{"formula": "Mo(NtBu)2(NMe2)2 adsorbed on amorphous SiO2 with 4.1 F per nm²", "case": "coverage 0.69 per nm², intact", "xc": "r2SCAN+rVV10", "remark": "not checked against measurements; one small patch, and a learned potential made the glass; the surface is metastable, as it has a lower form", "E_slab+ads − E_slab − E_ads,free [eV]": -0.97}